Pd2Si (P-62m), Zr on Si's site, the lowest of the inequivalent sites
functional: DFT (r2SCAN)
remark: not checked against measurements
defect formation energy of dissolved Zr, chemical potentials fixed by bulk Zr and bulk Si: 0.46 eV

unmodified aluminum (111), ordered monolayer of the thiol C4H10S (R-SH → RS* + ½ H2, R = butyl), surface density 4.84 molecules per nm², 1 in each cell
functional: optB88-vdW on rev-vdW-DF2 geometries
remark: not checked against measurements; noisy by about 0.05 eV
work function of the surface without the monolayer: 4.26 eV

wurtzite AlN, vacant aluminum site complexed with boron on the aluminum site, charge -1, spin 1, about C1 symmetry, nucleus: Al with 4 N at 1.88 to 1.94 Å, 1.94 Å from the atom with the most spin
functional: DD-PBE0 on HSE06 geometries
remark: the isotropic part lacks core polarization
²⁷Al isotropic hyperfine coupling constant: -13.8 MHz
²⁷Al anisotropic hyperfine constant b (A∥ = a + 2b): 0.36 MHz

clean (111) surface of Cu2O, C atom (in C11H19O2; bonded to H and 2 C) of reacted 2,2,6,6-tetramethyl-3,5-heptanedione (enol) (split into C11H19O2 (on Cu) and H (on O)), 0.81 nm⁻² coverage
functional: HSE06 ΔSCF on r²SCAN+rVV10 geometries
remark: not checked against measurements; another termination may be more stable; the surface is metastable, as it has a lower form; includes a rearrangement of the slab; other products may be lower; less sure, as electrons probably drifted into a level that the hole pulls down
core-level C 1s binding-energy shift (relative to C bonded to H and 2 C in gaseous Hthd): -0.47 eV

formation of CH3GeH2SiH(CH3)CH3 from SiH(CH3)3 and GeH2 via gas-phase insertion
functional: ωB97X-D3(BJ)
entropy of reaction at 298 K and 1 bar: -142.1 J/(mol K)
zero-point energy correction to the reaction enthalpy: 13.9 kJ mol⁻¹

gas-phase ligand exchange AlH(CH3)2 + Si(CH3)3(N(CH3)2) → AlH(N(CH3)2)(CH3) + Si(CH3)4
functional: transition-state theory with Eckart tunneling on ωB97M-V//ωB97X-D3(BJ)
remark: not checked against measurements
log₁₀[k∞(100 °C)/(cm³ molec⁻¹ s⁻¹)]: -26.3
log₁₀[k∞(200 °C)/(cm³ molec⁻¹ s⁻¹)]: -24.4
log₁₀[k∞(300 °C)/(cm³ molec⁻¹ s⁻¹)]: -23.1
log₁₀[k∞(400 °C)/(cm³ molec⁻¹ s⁻¹)]: -22.2

B on Si's site with added H near the interface of pseudomorphic Si0.75Ge0.25 on Si(001), at a depth of 3.4 Å in the Si from interface 1
functional: hybrid DFT (HSE06)
remark: one site in one model; not checked against measurements
energy change upon passivation, with atoms supplied by or released as H2 molecules and the Fermi energy at the center of the Si0.75Ge0.25 bandgap (negative when exothermic): 0.71 eV

unpassivated Co(0001) surface, reaction F* + SiF3* → SiF4 (ligand's removal by a reducing agent's fragment; following SiF4 → SiF3* + F*; the grafted Si is bonded to one Co of the surface), slab model with a 0.84 nm² lateral cell
functional: transition-state theory on RPBE//r²SCAN+rVV10
remark: not checked against measurements
log10(k/s⁻¹) at 100 °C: 5.0
log10(k/s⁻¹) at 200 °C: 6.6
log10(k/s⁻¹) at 300 °C: 7.6
log10(k/s⁻¹) at 400 °C: 8.4

Ru(0001) surface with a monolayer of hydrogen adsorbed at fcc hollow sites, C atom (in C16H41HfN4, which has no bond to the surface; bonded to 2 H, N and C; C-N 1.46 Å, C-C 1.53 Å; one of 5 alike) of reacted Hf(NEt2)4 (turned into C16H41HfN4 (with H from the slab, with no bond to the surface)), 0.63 nm⁻² coverage
functional: r²SCAN+rVV10
remark: other products may be lower
C–H bond length: 1.10 Å
z coordinate relative to the highest non-hydrogen atom of the slab without adsorbate: 5.4 Å

diamond-cubic Ge, vacancy complexed with a substitutional nitrogen dopant, at the measured lattice, charge -2, spin 1/2, about Cs symmetry, nucleus: Ge with 4 Ge at 2.46 to 2.53 Å, 2.53 Å from the atom with the most spin, mean of 2 alike
functional: hybrid DFT (HSE06)
remark: probably depends on the cell's size; sensitive to the k-mesh; the isotropic part lacks core polarization
germanium-73 hyperfine tensor eigenvalue closest to zero: -26.0 MHz
⁷³Ge A-tensor principal component (second largest in magnitude): -26.9 MHz
principal component of A(⁷³Ge) with the largest absolute value: -37.3 MHz

phosphorus on the silicon site near the HfO2/silicon(001) interface, at a depth of 0.4 Å in Si, measured from interface 1 between its upper (001) face and HfO2
functional: HISS
remark: one site in one model; a metastable level in HSE06; the same calculation in HSE06 missed its lab check
ε(0/-1) − E_VBM, Si: 0.38 eV

α-cristobalite SiO2(101) surface with 4.9 single silanol groups/nm², reaction O-Zr(NEtMe)3* + H2O + H2O → O-Zr(NEtMe)2(OH)* + HNEtMe + H2O (co-reactant's ligand exchange; following O-H* + Zr(NEtMe)4 → O-Zr(NEtMe)3* + HNEtMe; the grafted Zr is bonded to one O and one OH of the surface), simulation box cross-sectional area: 1.63 nm2
functional: HSE06-D3(BJ)//r²SCAN+rVV10
remark: r2SCAN+rVV10 missed its lab check on barriers; a barrierless path may exist; other bonds change too
activation energy from the adsorbed state: 0.54 eV
TS energy relative to isolated reactants: -0.74 eV
back-reaction barrier from the surface-bound products: 1.25 eV
effective barrier with desorption included (largest climb from any state to a later one along the reaction path): 0.54 eV

CH3CHCHC adsorbed on the Ir (100) facet
functional: rev-vdW-DF2
remark: this method missed its lab check
formation energy relative to CH4(g) and H2(g): 2.54 eV

reaction Ni(Me-amd)* → Ni* + Me-amd* on Al-terminated NiAl(100), Me-amd: N,N'-dimethylacetamidinate
functional: RPBE//rev-vdW-DF2
remark: this method puts whole depositions too far uphill
reaction energy at infinite separation of the adsorbed species: -0.36 eV

a shorted capacitor of polar (Pca21) Hf0.5Zr0.5O2 (001) between Mo(110) electrodes, 8 cation planes thick, ordered alloy, bcc Mo strained to fit the film, abrupt single-domain model, polarization counted from cubic fluorite, with W in place of all the outermost cations and 1 O added for each outermost cation at its top interface, at the bottom electrode
functional: TASK on r²SCAN+rVV10 geometries
remark: the same calculation in r2SCAN+rVV10 missed its lab check; includes any change in the interface's bonding
electron barrier change ΔΦn upon polarization switching (away from the electrode minus toward it): 0.16 eV

dissociation step Mo(NH3)(PF3)(ad) → Mo(PF3)(ad) + NH3(ad) on β-Mo2N(001) with mixed Mo/N termination
functional: r²SCAN+rVV10//rev-vdW-DF2
remark: this method puts whole depositions too far uphill; the program warned about an electronic state
reaction energy at infinite separation of the adsorbed species: -0.29 eV

β-Si3N4(0001) with 6.0 NH2/nm² and 6.0 NH/nm², band of the antisymmetric N-H stretch of weakly hydrogen-bonded NH2 bonded to Si (one mode per cell) at the reacting site after the step N-H* + N-HfCl3* → (N)2HfCl2* + HCl (earlier: HfCl4 binds at N-H and loses Cl as HCl), computational cell 1.5 nm² in area
functional: r²SCAN+rVV10
remark: such values missed their lab check in r2SCAN+rVV10; the product may have lower forms; rough for a hydrogen-bonded group
anharmonic wavenumber ν̃_anh (Morse approximation): 3481 cm-1

vacant Si site on the Si-terminated (112) facet of WSi2 in the C11b structure, top atoms rearranged into the most stable geometry found in the bulk-terminated surface cell
functional: DFT (r2SCAN)
remark: not checked against measurements; may depend on the cell's size; this form of the face wouldn't be stable in equilibrium
Vineyard attempt frequency across [11-1]: 3.3 THz
imaginary frequency of the transition state across [11-1] (absolute value): 3.3 THz

wurtzite ZnO alloyed with Na and Y at 16.7% and 16.7% of the cation sites, respectively, σ = 0, Zn32Na8Y8O48 SQS (one configuration), homogeneous P reversal, wurtzite → h-BN-like → inverted wurtzite
functional: r²SCAN+rVV10
V‡ per cation site: 24.85 Å3
c/a ratio at the saddle point: 1.304
calculated electronic band gap (at the transition state): 1.79 eV

monoclinic HfO2, hydrogen interstitial complexed with silicon on the hafnium site, spin state with total moment 0 μB for defect charge +1 and 1 μB for defect charge 0
functional: DFT (r2SCAN)
remark: one charge is never the lowest (negative U); one vibration describes it poorly; from an extrapolated curve; such values missed their lab check
Huang–Rhys factor in charge state 0, starting from the geometry of charge state +1: 63

Cl2 on fluorinated monoclinic ZrO2(-111) with 18.0 F/nm², molecular adsorbate, areal density 0.75 nm⁻²
functional: r²SCAN+rVV10
remark: not checked against measurements; the surface is metastable, as it has a lower form
Ead (negative values indicate attraction to the surface): -0.38 eV

interstitial H near the interface of HfO2 on GaN(0001), 4.6 Å into the amorphous HfO2 from interface 2, the N face, (000-1), of GaN against HfO2, bonded to 1 O at charge +1, bonded to 3 Hf at charge -1
functional: hybrid DFT (HSE06)
remark: one site in one model; a metastable level; the H stays a proton, with its electrons on the stack's own atoms; this method missed its lab check; includes rebonding
mass-weighted atomic displacement on charge capture or emission, ΔQ (0/-1): 7.0 amu^½ Å

non-crystalline HfSiO4, reaction Hf-O + CH3OH → Hf-OCH3 + H-O of one molecule with one Hf-O bond, lowest of all such bonds tested
functional: PBE0-D3(BJ) on r²SCAN+rVV10 geometries
remark: the same calculation in r2SCAN+rVV10 missed its lab check on reaction energies; a learned potential made the glass; the search is unsure in glasses with a metal; the attacked bond doesn't fully break
E(product) − E(empty glass) − E(free molecule): -1.35 eV

dissociative ionization of gaseous TeCl(NiPr2) into Te(NiPr2) + Cl⁺ + 2 e⁻ by electron impact
functional: PBE0-D3(BJ)//ωB97X-D3(BJ)
remark: not checked against measurements
Eth (thermochemical, 0 K): 15.72 eV